crystal; space group; case; method; remark; CBM effective mass [m0]
Li2ZrTeO6; R3, #146; (0001) plane strained biaxially by +0.8%; r2SCAN+D3(BJ)-ATM+SOC; -; 0.76
Mg3Zn5O8; Pm, #6; -; PW91; -; 0.25
ScTlS2; P6_3/mmc, #194; applied [0001]–[1-100] shear of +5.4%; LDA; -; 0.83
ScGe2SbTe5; P3m1, #156; -; LDA; doubtful; 0.27